perturbation theory (r²SCAN) gives rutile ZnF2 (P42/mnm) (temperature: 900, bands: hse06, carriers: holes, doping: 19) an ε∞ (AMSET input) of 2.4.